Computed values

According to r2SCAN meta-GGA, diffusion of chlorine along the Σ3 (112)[1-10] symmetrical tilt grain boundary in body-centered cubic molybdenum (remark: this method missed its lab check) has a Q along [1-10] (formation + migration) of 2.45 eV, a Q along [11-1] (formation + migration) of 2.47 eV, a minimum activation energy over directions, referenced to bulk diffusion of -0.62 eV and a minimum Qgb plus segregation energy, relative to lattice diffusion of -1.25 eV.
At the HSE06 on r²SCAN geometries level, an O atom (bonded to 2 Ga and 1 Zn at 1.86 to 1.95 Å) in low-density a-InGaZnO4 (ρ = 4.75 g/cm³) (pristine, quenched model 6) (remark: such values missed their lab check; a learned potential made the glass) shows a ¹⁷O quadrupolar coupling constant C_Q of 5.94 MHz.
According to r²SCAN-D4//ωB97X-D3(BJ), the RhCl2⁻ + Br dissociation channel of electron attachment to an isolated RhCl2Br molecule (remark: not checked against measurements; a ground state's spin is unsure) has an Eth (thermochemical, 0 K) of -1.29 eV.
According to optB88-vdW//r²SCAN+rVV10, an inhibitor layer of 1,2,4-triazole (bound by triazole → C2H3N3*) on clean Ru(0001) (surface cell area 1.57 nm²) (remark: r2SCAN+rVV10 missed its lab check on layers' densities and losses) has a ΔE_rxn per added molecule, 0 → 0.6 nm⁻² of -3.21 eV, a ΔE_rxn per added molecule, 0.6 → 1.3 nm⁻² of -2.95 eV, a ΔE_rxn per added molecule, 1.3 → 1.9 nm⁻² of -2.77 eV, a ΔE_rxn per added molecule, 1.9 → 2.5 nm⁻² of -3.09 eV, a ΔE_rxn per added molecule, 2.5 → 3.2 nm⁻² of -2.79 eV and a ΔE_rxn per added molecule, 3.2 → 3.8 nm⁻² of -2.89 eV.
According to HSE06//r²SCAN+rVV10, the removal of one surface atom as H2O(g) on initially bare monoclinic ZrO2(-111), after adsorbing 5.3 HF per nm² (1.33 nm² cell) (remark: not checked against measurements; a rebuilt layer, which a real surface needn't reach; an upper bound) has an E_removal (easiest site found, any ligands from the surface) of 1.01 eV.
At the LAK on r²SCAN geometries level, an O atom (bonded to 2 Ga and 1 Zn; to 3 Ga without the defect; 2.50 Å from the defect) at an O vacancy (charge +2; the missing O was bonded to 1 Ga and 2 Zn; nearest metals Zn at 2.1 Å, Ga at 2.5 Å, Zn at 2.5 Å, Ga at 2.6 Å and Ga at 3.7 Å) in non-crystalline Ga-Zn oxide of metal composition Ga:Zn = 1:2 (remark: such values missed their lab check; a learned potential made the glass) shows a ¹⁷O quadrupolar coupling constant C_Q of 3.87 MHz.
At the HSE06-D3(BJ)//r²SCAN+rVV10 level, the reaction O-H* + Hf(NEtMe)4 → O-Hf(NEtMe)3* + HNEtMe (Hf(NEtMe)4 = tetrakis(ethylmethylamido)hafnium) at a full inhibitor layer of (dimethylamino)trimethylsilane (bound by SiMe3(NMe2) + H* → SiC3H9* + C2H7N; 2.5 per nm²) on a-HfO2 (6.7 OH/nm²) (surface cell area 1.19 nm²) (remark: not checked against measurements; a surface atom is drawn up, over an unknown barrier; from a constrained structure, not a true saddle; one patch of a glass that a learned potential made; the top may be a constrained point on the way into the layer) shows an apparent activation energy relative to the separated reactants of 0.60 eV, an activation energy Ea referenced to the adsorbed state of 1.68 eV and an ETS(inhibited) − ETS(uninhibited), each at its best site of 2.79 eV.
At the HSE06 on r²SCAN geometries level, one extra Mo atom in carbon-doped silicon oxide (SiCOH) with a 1:3 methyl-to-Si ratio (charge state 0, averaged over cells) (remark: not checked against measurements; the glass is a bond-switching model; a saddle is unconfirmed; a lower path may be missing) shows an Em (10 Å, from lowest-energy site) of 2.33 eV.